Compound & Case & Theory & Remark & Result \\
\hline
amorphous In-Ga-O with In:Ga = 3:1 & O atom (bonded to 2 In and 1 Ga at 1.87 to 2.18 Å), sample 5, generated by quenching, no defect introduced & LAK on r²SCAN geometries & such values missed their lab check; a learned potential made the glass & quadrupole coupling C_Q of ¹⁷O 4.46 MHz \\
single Cu adatom on Cu(100) with 25% of the surface-layer atoms replaced by Zr & - & r²SCAN+rVV10 & not checked against measurements; the adatom is metastable, as it's lower once it enters or rearranges the surface; the adatom is partly embedded, or the surface buckles under it; the added element's arrangement is assumed & barrier for exchange with a surface atom 0.341 eV \\